Crystal  Symmetry  Case  Functional  Remark  Result
ordered In0.8Al0.2Sb  I-4m2  -  PET-OMat-S (machine-learned potential)  -  lowest ω_opt(Γ) (< 0 if imaginary) 32.86 cm-1
TiCuAl5  R3m  point defect O_i⁰, 28-atom cell  r2SCAN meta-GGA  -  density of electronic states g(E) within roughly 0.4 eV on either side of the Fermi level 0.516 states/eV per atom
Bi2Sb4S3Te6  Cm  sheet, 2 layers  HISS  doubtful  EA 4.52 eV
La2Zn5Al3  P-4m2  -  DFT (PBEsol)  -  density of electronic states g(E) within roughly 0.4 eV on either side of the Fermi level 0.455 states/eV per atom